First-principles data

At the r²SCAN+U+rVV10 level, Cr$_{4}$Si$_{3}$F$_{24}$ (space group R-3, #148) shows a volume of 10.9 Å³/atom.
At the r²SCAN level, intermetallic YRu$_{4}$Sn$_{6}$ (space group I-42m, #121) shows a bulk modulus of 131 GPa.
According to HSEsol, the thallium cadmium fluoride Tl$_{2}$CdF$_{4}$ (space group I4/mmm, #139) has a magnetic moment of 0.00 μB/atom.
At the r²SCAN+U level, the lanthanum iron oxide La$_{4}$Fe$_{3}$O$_{12}$ (space group C2, #5) shows a volume of 13.8 Å³/atom.
At the r²SCAN+rVV10 level, Eu(PF6)Cl (space group R3m) shows a formation energy of -3.07 eV/atom.
According to r²SCAN, the zirconium beryllium carbide Zr$_{2}$BeC$_{2}$ (space group R3m, #160) has a magnetic moment of 0.00 μB/atom.
At the PBEsol level, the cesium gallium oxide CsGaO$_{2}$ (space group P2$_{1}$2$_{1}$2$_{1}$, #19) shows a formation energy of -1.84 eV/atom.
As measured, GdC2 (I4/mmm) has a formation enthalpy of -25 kcal/mol (298 K). According to PBE, the gadolinium carbide GdC$_{2}$ (space group P4$_{2}$/mnm, #136) has a formation energy of -0.06 eV/atom.
At the PBE level, the yttrium rhodium platinum silicide YRhPtSi$_{2}$ (space group P4/nmm, #129) shows a density of 8.66 g/cm³, an energy above competing phases of -15 meV/atom, a cohesive energy of 6.04 eV/atom and a states at Fermi level of 0.33 per eV per atom.
Experimentally, PCl5 (tetragonal, P4/n) has a density of 2.11 g/cm³. At the r²SCAN+D4 level, PCl$_{5}$ (space group Cmm2, #35) shows a density of 2.01 g/cm³.
At the r²SCAN+rVV10 level, the niobium vanadium oxide NbVO$_{4}$ (space group Pnc2, #30) shows a density of 5.31 g/cm³, an energy above competing phases of -27 meV/atom and a cohesive energy of 6.71 eV/atom.
According to r²SCAN, intermetallic ScTiRe (space group I4mm, #107) has a volume of 18.2 Å³/atom.